DFT results

Q: What does DFT (r2SCAN) give for monticellite (CaMgSiO4) (Pnma)?
A: The density is 3.07 g/cm³, the energy above competing phases is -14 meV/atom and the cohesive energy is 6.04 eV/atom.
Experiment gives CaMgSiO4 (Pnma) a density of 3.15 g/cm³ (monticellite, printed as specific gravity).

Q: What does hybrid DFT (HSE06) give for CsAsBr4 (C2/m, monoclinic)?
A: The theoretical band gap is 3.33 eV.

Task: estimate the r2SCAN+rVV10 result for Cu2MgSiSe4 (I-42m, tetragonal).
Answer: bulk modulus 69 GPa

Task: estimate the r2SCAN+rVV10 result for the (01-11) surface of Mg3SeS2 (P-3m1, trigonal).
Answer: surface energy 0.76 J/m2

Task: estimate the DFT (r2SCAN) result for Zr2GaN (P63/mmc, hexagonal).
Answer: density 6.86 g/cm³, energy above competing phases 70 meV/atom, cohesive energy 6.01 eV/atom and states at Fermi level 0.34 per eV per atom

Task: estimate the DFT (r2SCAN) result for Ti2CdC MAX phase.
Answer: shear modulus 70 GPa and Young's modulus 178 GPa

Task: estimate the G0W0 from r2SCAN result for AgMgGaSe3 (C2221, orthorhombic) (start: r²SCAN).
Answer: least direct gap by G0W0 from r2SCAN 2.34 eV and excess of the least direct gap over the band gap by G0W0 from r2SCAN 0.00 eV

Task: estimate the DFT-PBEsol result for Y2Cd3In3 (Pmmm, orthorhombic) (face: (0 0 1)).
Answer: surface energy of the lowest termination of (001) 0.83 J/m² and work function of the lowest termination of (001) 3.76 eV

Task: estimate the r2SCAN+rVV10 result for CuMg2InTe4 (I-42m).
Answer: density 4.82 g/cm³, energy above competing phases 23 meV/atom and cohesive energy 3.20 eV/atom

Q: What does DFT (r2SCAN) give for TaGe (P213, cubic)?
A: The energy of the cheapest swap of two unlike atoms is 3.41 eV.

Q: What does hybrid DFT (HSE06) give for OsSbTe (P21/c, monoclinic)?
A: The theoretical band gap is 1.65 eV.

Q: What does the study of a defect in HSE06 (with r2SCAN's lattice and size correction) give for technetium incorporated on the zirconium sublattice in ordered Hf0.75Zr0.25O2 (P-1, triclinic)?
A: The defect's donor level by HSE06, below the conduction-band bottom is 3.67 eV, the defect's acceptor level by HSE06, above the valence-band top is 4.36 eV and the defect's deepest level by HSE06, from the nearer band edge is 1.87 eV.

Task: estimate the DFT (r2SCAN) result for MnCo4 (I4/m).
Answer: density 8.43 g/cm³, energy above competing phases 106 meV/atom and cohesive energy 4.41 eV/atom

Task: estimate the DFT (r2SCAN) result for the (021) surface of koutekite (Cu5As2).
Answer: work function 4.85 eV

Task: estimate the DFT (r2SCAN) result for a neutral calcium vacancy in CaIrZn3 (Cmcm, orthorhombic).
Answer: change of the net moment by a vacancy 0.00 μB

Q: What does hybrid DFT (HSE06) give for Sc2Te5O13 (P-1, triclinic)?
A: The theoretical band gap is 4.09 eV.

Q: What does r2SCANh give for Pb24Ti7GeO40 (P1, triclinic)?
A: The net magnetic moment is 0.00 μB/atom.

Task: estimate the r2SCAN+rVV10, Reuss's bound at 300 K result for BaCuSn3 (I4mm, tetragonal).
Answer: Reuss bulk modulus at 300 K by r2SCAN 52.3 GPa

Q: What does r2SCAN+rVV10 give for the (015) surface of emplectite (BiCuS2)?
A: The surface energy is 0.50 J/m2.

Task: estimate the DFT (r2SCAN) result for the (01-12) surface of MgTiN2 (R32, rhombohedral).
Answer: surface energy 1.22 J/m2

Task: estimate the r2SCAN, against HSE06's band edges result for an oxygen interstitial in ordered CdSe0.75S0.25 (Pmn21, orthorhombic).
Answer: defect's donor level, below the conduction-band bottom 1.36 eV and defect's deepest level, from the nearer band edge 0.32 eV

Q: What does the study of a defect (r2SCAN, against HSE06's band edges, with one trapped carrier's self-interaction removed) give for lithium incorporated on the zinc sublattice in zinc-blende ZnO?
A: The defect's formation energy in mid-gap, under the growth that favours it is 0.85 eV.

Q: What does the study of adsorption in HSE06+D4 (starting from r2SCAN's structures) give for the (111) surface of Zr4Pt2N (Fd-3m, cubic)?
A: The adsorption energy of H by HSE06+D4 is -1.22 eV.

Q: What does DFT (r2SCAN) give for Fe2Co5Ga (Pbam, orthorhombic)?
A: The largest atomic moment is 2.99 μB, the magnetisation is 1.80 T, the size of the spin polarisation at Fermi level is 51 % and the lead of parallel spins over the best other order is 156 meV per magnetic atom.